Calculated properties

La atom occupying an Ta site in amorphous TaN, mean across local environments, one per site | RPBE on r2SCAN geometries (remark: not checked against measurements; a learned potential made the glass; some hops differ from the host atom's; other atoms move most in some hops; some hops don't start from their lowest state; sites were chosen for an easy hop of the host's atom) | vacancy-assisted diffusion activation energy measured from the Ta self-diffusion value (difference of migration barriers, less the binding to the vacancy) -3.24 eV
NbSi2(10-12) slab with one As atom substituted at the Nb site 1.2 Å below its Si-terminated surface, As moves off-site on relaxation | BEEF-vdW on rescaled rev-vdW-DF2 geometries (remark: the same calculation in rev-vdW-DF2 missed its lab check on pure metals; metastable, as a structure with a displaced host atom lies lower) | E_form(As_Nb) with respect to AsH3(g) − 3/2 H2(g) and solid Nb 1.65 eV
gas-phase reaction MgCl(hmds) → MgCl + hmds, hmds: bis(trimethylsilyl)amido | ωB97M(2)//PBE0-D3(BJ) (remark: not checked against measurements) | bond strength as the dissociation enthalpy at T = 298 K 389.9 kJ mol⁻¹
AlN(10-10) slab with a single H adsorbed on every top-layer N and a single NH2 on every top-layer Al, band of the scissor of NH2 bonded to Al (one mode per cell) at the reacting site after the step N-H* + SiMe3(NMe2) → N-SiMe3* + HNMe2, in-plane cell area of 0.9 nm² | PBEsol (remark: the product may have lower forms) | vibrational frequency in the harmonic approximation 1507 cm-1
a free-standing (001) film of 2 cation layers cut from polar orthorhombic (Pca21) Hf0.5Zr0.5O2, polar axis c, Hf and Zr in alternate planes, with 2 H2O taken up on each face and 1 × (H⁺ taken off on the positive face and H⁺ added on the negative face) per 26 Å² cell | LDA on r2SCAN+rVV10 geometries (remark: not checked against measurements) | γ_surf (mean of both faces, relative to the crystal and free H2O at 0 K) -0.57 J m⁻² | ΔE vs. bulk m-phase (P21/c) and free H2O at 0 K -428.9 meV per cation | energy of the parent bulk crystal relative to the bulk monoclinic (P21/c) phase 43.9 meV per cation
an As dangling bond (backed by two Ga and one Al) near the interface of Al2O3 on As-terminated GaAs(001), 1.0 Å into the GaAs from interface 2, the lower As-terminated (001) face of GaAs against Al2O3, total charge 0, reaction: among the atoms of As• + HF, a step that breaks As-H and Al-F and forms As-H and Al-F | RPBE (remark: one path at one site in one model; a more direct path may be much lower; an end point may not be fully relaxed; more than one step, with one saddle converged; not checked against measurements) | energy of the transition state relative to the neutral passivated site alone and a free H atom -0.74 eV
formation of TiCl* and HCl* from TiCl2* and H* on Al-terminated γ-TiAl(110) | RPBE//rev-vdW-DF2 (remark: this method puts whole depositions too far uphill; may include the slab's own magnetism) | ΔE_rxn (species adsorbed separately) 2.10 eV
wurtzite Al0.67Sc0.33N with 16.7% Ga on the cation sublattice, (0001) film, +3% epitaxial strain, one Al24Sc16Ga8N48 SQS supercell, single-domain state | PBEsol (remark: not checked against measurements) | elastic stiffness constant C11 268 GPa | elastic stiffness constant C12 131 GPa | elastic stiffness constant C13 124 GPa | elastic stiffness constant C33 135 GPa | elastic stiffness constant C44 110 GPa
a-Si2N2O (NH2: 1.7 nm⁻², OH: 3.4 nm⁻², NH: 3.4 nm⁻²), reaction N-H* + PH2(tBu) → N-PH(tBu)* + H2 (PH2(tBu) = (tert-butyl)phosphine), A = 1.18 nm² per cell | rev-vdW-DF2//r2SCAN+rVV10 (remark: not checked against measurements; its edge-sharing tetrahedra may be unusually reactive; one patch of a glass that a learned potential made; the slab has a lower form) | reaction energy from the separated reactants to the separated products -0.09 eV
O_i in a-InGaZnO4 (quench rate 270 K/ps), at a site where it rests at charge 0 as a peroxide ion, with O bonded to Zn at 2.00 Å, In at 2.09 Å, and O bonded to In at 2.12 Å, Zn at 2.27 Å, Zn at 2.32 Å | HSE06 (remark: a learned potential made the glass; not checked against measurements, and a related check on crystals missed; the RPA puts such levels lower in energy; one site in one model; includes a lasting rearrangement of the glass) | (0/2-) transition level below the conduction band 1.11 eV
cyclo-CCCH2CHCHCCH2CH adsorbed on Rh(111) | rev-vdW-DF2 (remark: this method missed its lab check) | formation energy relative to CH4(g) and H2(g) 7.53 eV
TaF4(NH2) → TaF4 + NH2 (gas phase) | r2SCAN-D4//ωB97X-D3(BJ) (remark: not checked against measurements) | D_0 4.13 eV
β-Ga2O3 [C2/m], interstitial Ga, net spin 1 μB at charge +2 and 0 μB at charge +1 | DD-r2SCAN (remark: one charge is never the lowest (negative U)) | generalised configuration coordinate offset ΔQ between the +2 and +1 charge states 2.85 amu^½ Å | maximum atomic displacement between charge states +2 and +1 0.23 Å
one potassium atom on an unsupported 1T-TiS2 monolayer with two sulfur vacancies, one on each side, at the closest possible distance, at its adsorption site | r2SCAN+rVV10 (remark: this method missed its lab check) | vertical distance from the sheet midplane 2.93 Å
silicon (111) surface, initially bare with a (2×2) adatom and rest-atom structure, with 2.6 × 10¹⁴ H atoms/cm² adsorbed, removal of one surface atom as SiH2(g), surface area of 1.53 nm² per cell | RPBE//r2SCAN+rVV10 (remark: not checked against measurements; a rebuilt layer, which a real surface needn't reach; an upper bound) | ΔE_removal at the most favorable site found, with any ligands drawn from the surface 4.81 eV
α-germanium telluride [R3m], silicon-for-germanium substitution | HSE06 (remark: this method missed its lab check) | stable dopant charge state q (the only one) 0.00 e
4H-SiC [P63mc], interstitial Ni, 4H polytype, neutral, 1e20 defects/cm³ | PBEsol (partly with r2SCAN force constants) + T-matrix and Boltzmann transport (remark: the same calculation in r2SCAN missed its lab check; from a small supercell, whose images affect the defect strongly) | mean inverse phonon lifetime at 2 THz from defect-induced force-constant changes alone 0.077 ns⁻¹ | mean inverse phonon lifetime at 3 THz from defect-induced force-constant changes alone 0.42 ns⁻¹ | mean inverse phonon lifetime at 4 THz from defect-induced force-constant changes alone 1.4 ns⁻¹ | mean inverse phonon lifetime at 6 THz from defect-induced force-constant changes alone 9.4 ns⁻¹ | mean inverse phonon lifetime at 8 THz from defect-induced force-constant changes alone 46 ns⁻¹ | mean inverse phonon lifetime at 12 THz from defect-induced force-constant changes alone 49 ns⁻¹
the gas-phase dissociative electron attachment e⁻ + RuMeCl2 → RuCl2 + CH3⁻ | B2GP-PLYP-D3(BJ)//ωB97X-D3(BJ) (remark: not checked against measurements) | E_th (thermochemical, 0 K) 1.94 eV
Cu2O(100) with 5.6 bridging OH per nm² (a model of copper's native oxide), MoCl5 adsorbed on a full inhibitor layer of bis(dimethylamino)dimethylsilane (bound by SiMe2(NMe2)2 + H* → SiC4H12N* + C2H7N; 1.4 per nm²), 1.43 nm² cell, gas at 10 Pa | transition-state theory on HSE06-D3(BJ)//r2SCAN+rVV10 (remark: not checked against measurements; its electronic state is in doubt; with estimated vibrations) | log10 of the equilibrium fractional coverage by the intact molecule at 400 °C, ignoring reactions 0.0
tetragonal molybdenum disilicide [I4/mmm], glide by [100] on the (001) slip plane, interplanar spacing 1.33 Å at the slip plane | r2SCAN (remark: not checked against measurements) | γ_us (normal relaxation only) 3153 mJ/m² | u_max/u_slip on the γ-line, with relaxation only perpendicular to the slip plane 0.5 | ideal shear strength (atoms relaxed only normal to the slip plane) 32.97 GPa
clean W(110), dicarbonyl(cyclopentadienyl)(ethyl)ruthenium adsorbed, A = 1.13 nm² per cell | RPBE//r2SCAN+rVV10 (remark: not checked against measurements) | molecular adsorption energy (negative if bound) -1.34 eV
rhombohedral BaPb3 [R-3m], r2SCAN lattice parameters and atomic positions | r2SCAN + Boltzmann transport with a constant mean free path (remark: not checked against measurements) | transverse orbital magnetoresistance ratio averaged over three axes for field times mean free path of 100 T nm 7.2 % | transverse orbital magnetoresistance ratio averaged over three axes for field times mean free path of 1000 T nm 130 % | longitudinal orbital MR ratio [ρ(B) − ρ(0)]/ρ(0) at Bℓ = 100 T nm, three-axis mean 3.8 % | longitudinal orbital MR ratio [ρ(B) − ρ(0)]/ρ(0) at Bℓ = 1000 T nm, three-axis mean 47 %
tetragonal (P42/nmc) HfO2 co-doped with 6.25 at.% Gd and 6.25 at.% Ta (cation basis), 0 GPa, Hf28Gd2Ta2O64 quasirandom supercell, single configuration | HSE06 (remark: the same calculation in r2SCAN+rVV10 missed its lab check; the tetragonal cell is distorted, and is tetragonal only on average; functionals disagree widely) | mean static k value at fixed strain 34.7 | smallest eigenvalue of the static ε_r tensor at zero strain change 19.7 | median principal value of the static relative permittivity tensor, constant strain 39.2 | largest principal static relative permittivity ε^S 45.4
orthorhombic B4OsY [Pbam], after r2SCAN structural relaxation, unit cell with c < a < b | r2SCAN + spin-orbit coupling | ballistic conductance per unit area across the (001) plane 0.204 ×10¹⁵ S/m² | ballistic conductance per unit area across the (100) plane 0.258 ×10¹⁵ S/m² | ballistic conductance per unit area across the (010) plane 0.237 ×10¹⁵ S/m² | ballistic conductance per unit area across the (110) plane 0.255 ×10¹⁵ S/m² | ballistic conductance per unit area across the (101) plane 0.230 ×10¹⁵ S/m² | ballistic conductance per unit area across the (011) plane 0.212 ×10¹⁵ S/m²